Computed values

Crystal & Symmetry & System & expt. & Theory & Remark & Result \\
\hline
CP$_{4}$Zr$_{5}$ & R$\bar{3}$m, No. 166 & 6 GPa & - & LDA & - & density of states within about 0.2 eV of the Fermi energy 0.371 states/eV per atom \\
NbVW2 & P2/m & -1.2% uniaxial strain along [010] & - & PBE & - & length of lattice vector a 2.769 Å; b-axis length 4.413 Å; c-axis lattice parameter 5.260 Å; ρ 13.40 g cm⁻³; mean nearest-neighbor separation 2.708 Å; minimum first-shell distance around W 2.699 Å \\
BaO$_{9}$Sn$_{3}$Sr$_{2}$ & P$\bar{3}$m1, No. 164 & - & - & PBE & - & formation energy per atom -2.15 eV atom⁻¹ \\
Cu$_{2}$Na & Fd$\bar{3}$m, No. 227 & - & - & MACE-MPA-0 (machine-learned potential) & - & polycrystalline longitudinal sound velocity 4.231 km s⁻¹; S-wave velocity of the polycrystalline material 2.303 km s⁻¹; θ$_{D}$ from elastic constants 302.9 K \\
CdMgSSe & P3m1, No. 156 & - & - & PBE & without LO-TO splitting & highest optical phonon frequency at Γ 295 cm^-1 \\
TiWSe2 & P-3m1 & - & - & PBE & - & ρ 9.564 g cm⁻³; mean nearest-neighbor separation 2.591 Å; length of lattice vector a 3.367 Å; c-axis lattice parameter 6.892 Å; average of the 6 shortest interatomic distances from the W site 2.611 Å \\
Cu3Bi3Sn2 & P4mm & - & - & LDA & - & calculated band gap E$_{g}$ 0.00 eV \\
Ge$_{2}$SbScTe$_{5}$ & P3m1, No. 156 & - & - & HSE06 & - & calculated band gap E$_{g}$ 0.63 eV \\
CsF$_{3}$Mg & Pm$\bar{3}$m, No. 221 & uniaxial [111] strain of -3% & - & MACE-MPA-0 (machine-learned potential) & - & volume 15.0 Å³/atom \\
C$_{3}$Ge$_{5}$ & R3m, No. 160 & 2 GPa & - & PBEsol & - & density of states within about 0.2 eV of the Fermi energy 0.302 states/eV per atom \\
HgSSeZn & R3m, No. 160 & +0.5% biaxial strain parallel to (0001) & - & PET-OMAD-S+D3(BJ) (machine-learned potential) & - & E(ε) − E(0) 0.389 meV/atom; mean in-plane stress (negative in compression) 0.532 GPa \\
AgAu$_{2}$InSn$_{4}$ & Pmn2$_{1}$, No. 31 & 0.5 GPa & - & PBEsol+SOC & - & calculated band gap E$_{g}$ 0.00 eV \\
F$_{3}$In & Pm$\bar{3}$m, No. 221 & - & F3In (R-3c): band gap 8.2 eV & LDA & - & calculated band gap E$_{g}$ 3.67 eV \\
H$_{4}$Li$_{3}$Na & Pmmm, No. 47 & -0.75% biaxial strain parallel to (100) & - & PBEsol & - & directionally averaged hole effective mass (harmonic mean) 0.622 mₑ; E(ε) − E(0) 0.599 meV/atom; mean in-plane stress (negative in compression) -0.696 GPa \\
RbF & Fm-3m & on the lattice of CsF & unstrained RbF (cubic NaCl, Fm-3m): band gap 10.0 eV & HSE06@PBE & - & calculated band gap E$_{g}$ 6.84 eV \\
GeN$_{8}$Si$_{2}$SnZn$_{4}$ & P1, No. 1 & uniaxial [100] strain of -3% & - & PBE & - & largest Sn–ligand distance in the first coordination shell 2.064 Å; mean lateral strain ε$_{lat}$ 0.698 % \\
Co$_{3}$Fe$_{2}$Ni$_{3}$ & P4mm, No. 99 & uniaxial [110] strain of -1.5% & - & PBEsol & - & net spin moment 1.45 μB per atom \\
AlHfPtZr & F$\bar{4}$3m, No. 216 & - & - & PET-OMat-S (machine-learned potential) & - & shear modulus (VRH average) 5.30 GPa; isotropic Young's modulus in the Voigt–Reuss–Hill (VRH) scheme 15.68 GPa; C$_{11}$ 135.6 GPa; C$_{12}$ 109.5 GPa; C$_{44}$ 2.60 GPa; Poisson's ratio from the Hill-averaged bulk and shear moduli 0.478 \\
CN$_{2}$Ti$_{2}$V & C2/m, No. 12 & -1% biaxial strain parallel to (100) & - & PBEsol & - & volume 9.1 Å³/atom \\
Fe$_{4}$HfSc & F$\bar{4}$3m, No. 216 & - & - & PET-OMat-S (machine-learned potential) & - & minimum optical phonon frequency ω$_{min}$ at the Γ point (imaginary modes negative) 138.6 cm^-1 \\
NbO$_{6}$Pb$_{2}$Sc & Amm2, No. 38 & -1.5% biaxial (001) strain at constant perpendicular cell length & - & WC & doubtful & m$_{e}$* 0.98 mₑ \\
MnS$_{2}$Zn & Cm, No. 8 & +2% biaxial strain parallel to (010) & - & PBEsol & - & largest Zn–ligand distance in the first coordination shell 2.353 Å; relative change in the (010) interplanar spacing -1.744 % \\
Se$_{2}$Ta & - & sheet & - & PBE & - & density of states within about 0.2 eV of the Fermi energy 0.807 states/eV per atom; mean 2D Young's modulus 86.72 N/m \\
cubic perovskite BaO$_{3}$Ti & - & - & band gap 3.41 eV (thermal gap from high-temperature equilibrium conductivity (above 600 C), conductivity minimum vs PO2) & PBE & - & calculated lowest direct band-gap energy E$_{dir}$ 1.822 eV \\